DFT results

We ran SevenNet-l3i5 (machine-learned potential) on HfTiO4 (Cmmm) and found that its volume is 11.7 Å³ per atom.
When NbTa$_{2}$N$_{3}$ (Pmc2$_{1}$) (+0.5% (100) biaxial strain) is calculated with DFT (PBE), the lattice parameter a is 2.916 Å, the b-axis lattice constant is 9.107 Å, the c lattice constant is 5.261 Å, the crystallographic density D$_{x}$ is 11.81 g/cm^3, the ⟨d$_{NN}$⟩ is 2.093 Å and the smallest first-neighbour distance of nitrogen is 2.042 Å.
We ran DFT (PBEsol) on a two-dimensional structure of GeSc$_{2}$Te$_{4}$ (uniaxially strained by +1.6% along a shortest lattice vector) and found that its computed E$_{g}$^dir is 1.095 eV.
We ran GW (G₀W₀@PBEsol) on MgI2 (R-3m) and found that its computed E$_{g}$^dir is 5.269 eV.
When Au3Cu2Ag3 (P-4m2) (-1.5% biaxial strain in the (001) plane) is calculated with DFT (PBE), the out-of-plane strain ε$_{⊥}$ for the (001) orientation is 2.053 %.
When Cu$_{5}$Ge$_{2}$ (R$\bar{3}$m) is calculated with DFT (PBEsol), the lattice parameter a is 4.052 Å, the c lattice constant is 19.71 Å, the crystallographic density D$_{x}$ is 8.232 g/cm^3 and the ⟨d$_{NN}$⟩ is 2.435 Å.
When Nb$_{2}$Ta$_{2}$TiN$_{5}$ (C2/m) (+2% (010) biaxial strain) is calculated with DFT (PBEsol), the density of electronic states g(E) within roughly 0.2 eV on either side of the Fermi level is 0.361 states/eV per atom, the strain energy is 17.43 meV atom⁻¹ and the mean in-plane stress σ$_{∥}$ (positive = tensile) is 12.76 GPa.
When a two-dimensional structure of NiO (nickel oxide) (uniaxial strain of +1.2% in the sheet plane, transverse to the shortest primitive vector) is calculated with DFT (PBEsol), the work function φ is 4.99 eV.
We ran DFT (PBE) on MoCrC (P3m1) and found that its E$_{f}$ is -0.08 eV/atom.
We ran rev-vdW-DF2 on Hg3In2S6 (P3m1) (+3% uniaxial strain along [11-20]) and found that its strain energy is 1.846 meV atom⁻¹ and its uniaxial stress (tension positive) is 0.807 GPa.
When FePt (Pm$\bar{3}$m) is calculated with PET-OMat-S (machine-learned potential) (remark: not the ground state; without LO-TO splitting), the top zone-centre optical mode is 175 1/cm.
We ran r2SCAN meta-GGA on Sn$_{2}$GeP$_{4}$ (P2$_{1}$/m) and found that its avg. NN distance at the P site (3 neighbors) is 2.474 Å.
When Au$_{2}$Sr (P6/mmm) is calculated with DFT (PBE), the computed E$_{gap}$ is 0.00 eV.
When ordered Ta$_{0.5}$Nb$_{0.5}$P (Pmm2) is calculated with DFT (PBEsol) (remark: doubtful), the density of electronic states g(E) within roughly 0.2 eV on either side of the Fermi level is 0.110 states/eV per atom.
We ran r2SCAN meta-GGA on ordered Al$_{1.5}$Ga$_{0.5}$O$_{3}$ (Cm) and found that its volume is 9.7 Å³ per atom.
We ran DFT (PBEsol) on FeIr2Sn3 (Cmmm) (on the lattice of FeCo2Sn3) and found that its ⟨d$_{NN}$⟩ is 2.574 Å and its avg. NN distance at the Ir site (10 neighbors) is 2.613 Å.
When Zn$_{4}$P$_{2}$S (P4/mmm) is calculated with MACE-MPA-0 (machine-learned potential), the bulk modulus is 66 GPa.
When Ta11Nb2Cr6Fe7 (R-3m) is calculated with DFT (PBE), the volume is 14.8 Å³ per atom.
When Fe$_{7}$MnBi$_{4}$O$_{18}$ (P1) is calculated with PBE+U, the magnetization M is 0.03 μ_B/atom.
When SnMoTe$_{4}$ (P2/m) is calculated with DFT-LDA (remark: doubtful: it includes the strain energy of another functional's geometry), the E$_{f}$ is -0.08 eV/atom.
When V2InSbO6 (P1) is calculated with r2SCAN meta-GGA, the highest spin moment of any atom is 2.510 μB.
We ran SevenNet-l3i5 (machine-learned potential) on Zr$_{2}$PbSrO$_{6}$ (Pmm2) (uniaxial [010] strain of +1%) and found that its volume is 15.1 Å³ per atom.
We ran GFN1-xTB (tight binding) on TiS (titanium monosulfide) (P$\bar{6}$m2) (uniaxial ε_[0001] = +2%, ε$_{⊥}$ = 0) and found that its lowest optical phonon frequency at Γ (imaginary shown as negative) is 232.8 1/cm.
We ran PBE0@PBE on ordered Ge$_{1.5}$Si$_{1.5}$N$_{4}$ (Pm) ([100], [010] shear strain component = +4.5%) and found that its computed E$_{gap}$ is 5.51 eV.
When ZrSnS2Se2 (C2) (-3% uniaxial strain along [010]) is calculated with DFT (PBE), the longest Se bond length in the first coordination shell is 2.566 Å and the average strain perpendicular to the loading direction is 1.641 %.
We ran rSCAN on a sheet of PtS2 (remark: without LO-TO splitting) and found that its top zone-centre optical mode is 337 1/cm.
When HfSSe (P3m1) ([0001], [1$\bar{1}$00] shear strain component = +3%) is calculated with PBE+D3(BJ) (remark: without LO-TO splitting), the top zone-centre optical mode is 304 1/cm.
When PbSnSe$_{2}$ (R$\bar{3}$m) is calculated with r2SCAN meta-GGA, the crystallographic density D$_{x}$ is 7.071 g/cm^3, the ⟨d$_{NN}$⟩ is 3.035 Å, the lattice parameter a is 4.313 Å, the c lattice constant is 21.16 Å and the avg. NN distance at the Pb site (6 neighbors) is 3.084 Å.
When SnZrBa$_{2}$O$_{6}$ (P4/mmm) is calculated with DFT (PBEsol), the volume is 14.4 Å³ per atom.
When Ni$_{2}$CoCrB$_{4}$ (Pm) is calculated with DFT (PBEsol), the density of electronic states g(E) within roughly 0.2 eV on either side of the Fermi level is 0.516 states/eV per atom.
We ran PET-OMat-S (machine-learned potential) on Pd$_{2}$Co$_{2}$SiGe (P3m1) (uniaxial [0001] strain of -2.25%) (remark: doubtful: it relaxed to a cell whose proportions differ from the given one's by over 8%) and found that its volume is 13.5 Å³ per atom.
We ran r2SCAN+D3(BJ)-ATM on CdSn2O3 (C2/m) (+2.4% uniaxial strain along [010]) and found that its hole effective mass (harmonic mean over directions) is 1.259 m_0, its strain energy is 4.733 meV atom⁻¹ and its uniaxial stress (tension positive) is 3.591 GPa.